First-principles data

Q: What does LDA give for the (110) cubic MnTa surface (Pm-3m) (d_slab = 10.7 Å)?
A: The density of electronic states g(E) within roughly 0.2 eV on either side of the Fermi level is 0.930 states/eV per atom.

Task: estimate the r²SCAN+rVV10 result for a neutral Mg-on-Al antisite in MgRh2Al (P4/mmm) (32-atom cell).
Answer: density of electronic states g(E) within roughly 0.4 eV on either side of the Fermi level 0.324 states/eV per atom

Q: What does DD-r²SCANH give for the Ca_Sr defect in monoclinic AgAuO4Sr2 (C2/m) (1-in-6 replacement)?
A: The calculated maximum gap around the Fermi energy is 2.897 eV and the calculated energy of the lowest unoccupied state relative to the highest occupied state is 2.897 eV.

Q: What does PBEsol give for the (100) surface of MgSc2Au2 (P4/mbm) (11.5 Å film) (remark: doubtful: the cells may differ in a second way, such as a distortion that only some of them made, so their differences needn't come from the stated change)?
A: The density of electronic states g(E) within roughly 0.2 eV on either side of the Fermi level is 0.771 states/eV per atom.

Task: estimate the r²SCAN-L result for orthorhombic As2BGa2Sb (Imm2) (remark: doubtful: it includes the strain energy of another functional's geometry).
Answer: ΔEf -0.14 eV/atom

Q: What does LAK give for orthorhombic ruthenium diboride (Pmmn) (remark: doubtful: the average over energy may be far from the value at the Fermi level itself, and can even change the other way)?
A: The density of electronic states g(E) within roughly 0.4 eV on either side of the Fermi level is 0.221 states/eV per atom.

Q: What does PBEsol give for a thin film exposing the (110) face of AgCuLa (with a thickness of about 8 Å, orientation given in the ordered crystal's own axes)?
A: The calculated VBM–CBM gap is 0.00 eV.

Q: What does B3LYP give for the Rb_Cs defect in tetragonal Cs2H2Pd (I4/mmm) (1-in-10 replacement)?
A: The calculated maximum gap around the Fermi energy is 2.417 eV and the calculated energy of the lowest unoccupied state relative to the highest occupied state is 2.417 eV.